{"formula": "α-cristobalite SiO2(101) with 4.9 single silanols per nm²", "case": "reaction O-Zr(NMe2)3* → O-ZrH(NMe2)2* + MeN=CH2 (β-hydride elimination; following O-H* + Zr(NMe2)4 → O-Zr(NMe2)3* + HNMe2; the grafted Zr is bonded to one O and one OH of the surface), 1.63 nm² cell", "xc": "r²SCAN+rVV10", "remark": "not checked against measurements", "reaction barrier [eV]": 1.65, "reverse reaction barrier relative to the adsorbed product state [eV]": 0.29, "ΔE‡_overall, largest rise from any state to a subsequent one, desorption step included [eV]": 2.41}
{"formula": "Si(110) with a monolayer of H (one on each outermost Si atom)", "case": "etch step (*Si)(*SiH)SiF2 + HF(g) → (*Si)SiF3 + *SiH2 (HF breaking the Si-Si chain bond; once the site has reacted with 1 HF), 1.25 nm² cell", "xc": "RPBE//r²SCAN+rVV10", "remark": "r2SCAN+rVV10 missed its lab check on barriers", "activation barrier relative to the adsorbed reactants [eV]": 1.41, "ETS (relative to separated reactants) [eV]": 1.31, "reverse barrier [eV]": 1.43}